Calculated properties

| Crystal | Case | Theory | Remark | Electron optical effective mass [m_e] | Bare free-carrier plasmon energy [eV] |
|---|---|---|---|---|---|
| Zn2SnO4 (P4122) with 12.5% W substitution for Zn (3.1×10²¹ cm⁻³) | periodic supercell, dopant charge state q = 0, site next to 6 O, undoped r2SCAN cell parameters, site point group 2, SOC not included | DFT-r2SCAN | the same calculation in HSE06 missed its lab check | 0.643 | 2.57 |
| ZnS in the cubic F-43m structure with 3.12% of the S atoms replaced by Br (8.0×10²⁰ cm⁻³) | neutral dopants in a periodic supercell, undoped r2SCAN lattice parameters, without SOC | TASK on r2SCAN geometries | the same calculation in HSE06 missed its lab check; the sampled k-points may miss some valleys | 0.485 | 1.51 |
| anatase TiO2 (I41/amd) with Cl/(Cl+O) = 3.12% (1.8×10²¹ cm⁻³) | neutral dopants in periodic images, cell of undoped host at r2SCAN, C_s, no SOC | HSE06 on r2SCAN geometries | this method missed its lab check | 1.09 | 1.52 |
| 2H-CdSe (P6₃mc) doped with Ga at 6.25% of the Cd sites (1.1×10²¹ Ga per cm³) | periodic impurity array (q = 0), undoped r2SCAN+rVV10 latt. params., w/o SOC | LAK on r2SCAN geometries | the same calculation in HSE06 missed its lab check; the mass is rough, as the band is strongly mixed | 0.480 | 1.78 |